We ran ωB97M-V//ωB97X-D3(BJ) on gaseous MnEt(CO)4 (name: tetracarbonyl(ethyl)manganese) and found that its Mn 3d share of the orbital emptied by vertical ionization is 73 %, its O 2p share of the orbital emptied by vertical ionization is 12 %, its C 2p share of the orbital emptied by vertical ionization is 12 % and its root-mean-square radius of the orbital emptied by vertical ionization is 1.4 Å.